First-principles data

amorphous mixed oxide of indium, gallium and zinc in the atomic proportions 1:2:1, Ga atom (bonded to 4 O; 3.78 Å from the defect) at an O vacancy (charge +2; the missing O was bonded to 1 In and 2 Ga; nearest metals Ga at 2.1 Å, Ga at 2.3 Å, In at 3.2 Å, In at 3.4 Å and Ga at 3.5 Å)
functional: HSE06 on r²SCAN geometries
remark: such values missed their lab check; a learned potential made the glass; the structure isn't a minimum in HSE06; includes a lasting rearrangement of the glass
⁷¹Ga quadrupolar coupling constant C_Q: 16.1 MHz

gaseous Rh(hfac)(CO), name: carbonyl(hexafluoroacetylacetonato)rhodium
functional: G0W0@ωB97X-D3(BJ)//ωB97X-D3(BJ)
remark: not checked against measurements
ionisation energy of occupied level 1, counted from the highest, degenerate levels grouped: 8.6 eV
ionisation energy of occupied level 2, counted from the highest, degenerate levels grouped: 9.0 eV
ionisation energy of occupied level 3, counted from the highest, degenerate levels grouped: 9.4 eV
ionisation energy of occupied level 4, counted from the highest, degenerate levels grouped: 10.1 eV
ionisation energy of occupied level 5, counted from the highest, degenerate levels grouped: 10.4 eV
ionisation energy of occupied level 6, counted from the highest, degenerate levels grouped: 11.8 eV

nitrogen-doped γ-InSe, R3m, with N substituting for 2% of the Se atoms (3.4×10²⁰ /cm³), bulk layered crystal, periodic array of neutral dopants, site beside 3 In (in its layer's lower half, along z), at the undoped r2SCAN+rVV10 lattice, site symmetry 3m
functional: r²SCAN+rVV10
remark: not checked against measurements; another form is close in energy, and other methods may prefer it
average first-shell distance around nitrogen: 2.138 Å
magnitude of the N off-centring from the lattice site: 0.68 Å
magnetic moment per dopant atom: 0.97 Bohr magnetons
mean undoped-host bond length at the substitution site: 2.645 Å
mean Δa/a_0 (free cell): -0.249 %
c-axis lattice strain upon cell relaxation: -0.285 %

bare monoclinic HfO2(-111), Cl atom (bonded to 2 Hf of the surface) of the adsorbed product of the step ZrCl4 → ZrCl3* + Cl*, coverage 0.76 per nm²
functional: HSE06 ΔSCF on r²SCAN+rVV10 geometries
remark: its lab check passed, but had no case like this; the product may have lower forms
Cl 2p3/2 core ionization energy (relative to the vacuum level of the surface with no adsorbate, calibrated using one experimental peak): 203.41 eV

α-cristobalite SiO₂(101) with a single-silanol density of 4.9 nm⁻², reaction O-GaEt2* + H2O2 → O-GaEt(OEt)* + H2O (oxidant's insertion; following O-H* + GaEt3 → O-GaEt2* + C2H6; the grafted Ga is bonded to one O and one OH of the surface), slab area 1.63 nm² per cell
functional: HSE06-D3(BJ)//r²SCAN+rVV10
remark: not checked against measurements
reactant E_ad (negative for exothermic adsorption): -0.69 eV
E(separated products) − E(separated reactants): -3.61 eV
ΔE_rxn (separated reactants → separated products, best site found): -3.87 eV
reaction energy ΔE from non-interacting reactants to adsorbed products, desorption not included: -3.79 eV
energy required to desorb the gaseous product: 0.19 eV

interstitial hydrogen close to the interface of a-HfO₂ on 1L WS₂, 6.0 Å into the amorphous HfO2 from interface 1, bonded to 1 O at charge +1, bonded to 2 Hf at charge -1, Fermi level at the VBM of monolayer WS2, against H2 molecules
functional: HSE06+D3(BJ)
remark: one site in one model; not checked against measurements
E_form(q = 0): 2.42 eV
E_form(q = -1): 3.36 eV

amorphous mixed oxide of indium, gallium and zinc in the atomic proportions 2:1:2, O atom (of a hydroxyl; neighbours Zn at 2.07 Å (which has 4 O), In at 2.13 Å (6 O), In at 2.19 Å (5 O); H at 0.998 Å; 1.0 Å from the defect) at interstitial H (charge +1; as a hydroxyl; nearest metals Zn at 2.4 Å, Zn at 2.4 Å, In at 2.5 Å, In at 2.6 Å and Ga at 2.7 Å)
functional: r²SCAN with a full core hole
remark: such values missed their lab check; a learned potential made the glass
change in oxygen K-edge X-ray absorption onset energy from that of the same atom without the defect: 2.18 eV
centre-of-gravity shift of the O K-edge absorption spectrum with respect to the same atom in the defect-free cell: 1.37 eV

ClF₃ on Ge(100)-(2×1) bearing an OH–H pair on every dimer in the same-side (non-alternating) arrangement along the row, coverage 0.78 per nm², reacted: split into FCl (unbound) and 2 × F (on Ge), 2 Cl-F bonds opened
functional: RPBE-D3//r²SCAN+rVV10
remark: not checked against measurements; other products may be lower
adsorption energy of the reacted state relative to the gas-phase molecule (negative if exothermic): -4.72 eV